Calculated properties

Compound  Symmetry  Case  Theory  Result
Ru3Fe  Pm-3m  -  PBEsol  mean atomic volume 12.7 Å^3/atom
W3GeSi5  C2  (001) slab, film 13.3 angstroms in thickness  PBE  work function 4.44 eV